Simulation summary

Q: What does r2SCAN give for H interstitial in amorphous In-Ga-Zn-O (In:Ga:Zn = 5:1:6) (charge +1, as a hydroxyl whose O is bonded to In at 2.19 Å, In at 2.19 Å, In at 2.25 Å, with the next O 2.35 Å from H) (remark: a learned potential made the glass; this method's wavenumbers just missed their lab check)?
A: The calculated harmonic O-H stretch frequency is 3704 1/cm, the length of the O–H bond is 0.969 Å and the Bader atomic charge of H is 0.59 e.

Task: estimate the r2SCAN result for a-InGaZnO4 with interstitial H (charge -1, as a hydroxyl whose O is bonded to Ga at 1.97 Å, In at 2.15 Å, with the next O 1.82 Å from H) (remark: a learned potential made the glass; this method's wavenumbers just missed their lab check).
Answer: calculated harmonic O-H stretch frequency 3488 1/cm, length of the O–H bond 0.975 Å and Bader atomic charge of H 0.58 e

Q: What does r2SCAN give for a-In-Ga-O (In:Ga = 1:2) containing an H_i defect (charge +1, as a hydroxyl whose O is bonded to Ga at 2.00 Å, In at 2.19 Å, In at 2.40 Å, with the next O 1.77 Å from H) (remark: a learned potential made the glass; this method's wavenumbers just missed their lab check)?
A: The calculated harmonic O-H stretch frequency is 3319 1/cm, the length of the O–H bond is 0.986 Å and the Bader atomic charge of H is 0.61 e.

Q: What does r2SCAN give for a-Ga2O3 with interstitial H (charge +1, as a hydroxyl whose O is bonded to Ga at 1.94 Å, Ga at 1.97 Å, with the next O 2.74 Å from H) (remark: a learned potential made the glass; this method's wavenumbers just missed their lab check)?
A: The calculated harmonic O-H stretch frequency is 3713 1/cm, the length of the O–H bond is 0.968 Å and the Bader atomic charge of H is 0.60 e.

Task: estimate the r2SCAN result for interstitial H in amorphous In-Ga-Zn oxide (In:Ga:Zn = 2:1:1) (charge +1, as a hydroxyl whose O is bonded to Zn at 1.99 Å, In at 2.10 Å, Zn at 2.32 Å, with the next O 1.65 Å from H) (remark: a learned potential made the glass; this method's wavenumbers just missed their lab check).
Answer: calculated harmonic O-H stretch frequency 3051 1/cm, length of the O–H bond 0.997 Å and Bader atomic charge of H 0.61 e

Task: estimate the r2SCAN result for a-Ga-Zn-O (Ga:Zn = 5:1) containing an H_i defect (charge +1, as a hydroxyl whose O is bonded to Ga at 1.85 Å, Zn at 2.12 Å, with the next O 1.83 Å from H) (remark: a learned potential made the glass; this method's wavenumbers just missed their lab check).
Answer: calculated harmonic O-H stretch frequency 3379 1/cm, length of the O–H bond 0.982 Å and Bader atomic charge of H 0.62 e

Task: estimate the r2SCAN result for a-In-Ga-O (In:Ga = 1:1) containing an H_i defect (charge +1, as a hydroxyl whose O is bonded to Ga at 2.10 Å, In at 2.19 Å, In at 2.28 Å, with the next O 2.02 Å from H) (remark: a learned potential made the glass; this method's wavenumbers just missed their lab check).
Answer: calculated harmonic O-H stretch frequency 3560 1/cm, length of the O–H bond 0.975 Å and Bader atomic charge of H 0.60 e

Q: What does r2SCAN give for a-Ga-Zn-O (Ga:Zn = 1:1) containing an H_i defect (charge +1, as a hydroxyl whose O is bonded to Zn at 1.96 Å, Zn at 2.04 Å, Zn at 2.12 Å, with the next O 1.9 Å from H) (remark: a learned potential made the glass; this method's wavenumbers just missed their lab check)?
A: The calculated harmonic O-H stretch frequency is 3469 1/cm, the length of the O–H bond is 0.979 Å and the Bader atomic charge of H is 0.60 e.

Task: estimate the r2SCAN result for H interstitial in amorphous In-Ga-Zn-O (In:Ga:Zn = 3:2:1) (charge +1, as a hydroxyl whose O is bonded to Ga at 1.87 Å, In at 2.07 Å, with the next O 1.57 Å from H) (remark: a learned potential made the glass; this method's wavenumbers just missed their lab check).
Answer: calculated harmonic O-H stretch frequency 2655 1/cm, length of the O–H bond 1.020 Å and Bader atomic charge of H 0.64 e

Task: estimate the r2SCAN result for interstitial H in amorphous In-Ga-Zn oxide (In:Ga:Zn = 10:1:1) (charge -1, as a hydroxyl whose O is bonded to Zn at 2.14 Å, In at 2.24 Å, In at 2.38 Å, with the next O 1.8 Å from H) (remark: a learned potential made the glass; this method's wavenumbers just missed their lab check).
Answer: calculated harmonic O-H stretch frequency 3246 1/cm, length of the O–H bond 0.988 Å and Bader atomic charge of H 0.60 e

Q: What does r2SCAN give for H interstitial in amorphous In-Ga-Zn-O (In:Ga:Zn = 1:1:2) (charge +1, as a hydroxyl whose O is bonded to Ga at 1.87 Å, In at 2.16 Å, with the next O 1.57 Å from H) (remark: a learned potential made the glass; this method's wavenumbers just missed their lab check)?
A: The calculated harmonic O-H stretch frequency is 2862 1/cm, the length of the O–H bond is 1.006 Å and the Bader atomic charge of H is 0.63 e.

Q: What does r2SCAN give for interstitial H in amorphous In-Ga oxide (In:Ga = 3:1) (charge -1, as a hydroxyl whose O is bonded to Ga at 1.95 Å, In at 2.16 Å, with the next O 1.54 Å from H) (remark: a learned potential made the glass; this method's wavenumbers just missed their lab check)?
A: The calculated harmonic O-H stretch frequency is 2714 1/cm, the length of the O–H bond is 1.015 Å and the Bader atomic charge of H is 0.61 e.

Task: estimate the r2SCAN result for H interstitial in amorphous In-Ga-Zn-O (In:Ga:Zn = 2:3:1) (charge +1, as a hydroxyl whose O is bonded to Ga at 1.88 Å, In at 2.21 Å, with the next O 2.07 Å from H) (remark: a learned potential made the glass; this method's wavenumbers just missed their lab check).
Answer: calculated harmonic O-H stretch frequency 3624 1/cm, length of the O–H bond 0.971 Å and Bader atomic charge of H 0.58 e

Q: What does r2SCAN give for interstitial H in amorphous In-Zn oxide (In:Zn = 1:3) (charge -1, as a hydroxyl whose O is bonded to Zn at 1.97 Å, Zn at 2.17 Å, Zn at 2.37 Å, with the next O 1.67 Å from H) (remark: a learned potential made the glass; this method's wavenumbers just missed their lab check)?
A: The calculated harmonic O-H stretch frequency is 3265 1/cm, the length of the O–H bond is 0.985 Å and the Bader atomic charge of H is 0.60 e.

Q: What does r2SCAN give for H interstitial in amorphous In-Ga-Zn-O (In:Ga:Zn = 2:1:3) (charge -1, as a hydroxyl whose O is bonded to Zn at 2.01 Å, Zn at 2.12 Å, In at 2.34 Å, with the next O 2.32 Å from H) (remark: a learned potential made the glass; this method's wavenumbers just missed their lab check)?
A: The calculated harmonic O-H stretch frequency is 3636 1/cm, the length of the O–H bond is 0.972 Å and the Bader atomic charge of H is 0.58 e.

Task: estimate the r2SCAN result for H interstitial in amorphous In-Ga-Zn-O (In:Ga:Zn = 1:2:1) (charge -1, as a hydroxyl whose O is bonded to Zn at 1.93 Å, Zn at 2.02 Å, with the next O 2.52 Å from H) (remark: a learned potential made the glass; this method's wavenumbers just missed their lab check).
Answer: calculated harmonic O-H stretch frequency 3714 1/cm, length of the O–H bond 0.967 Å and Bader atomic charge of H 0.55 e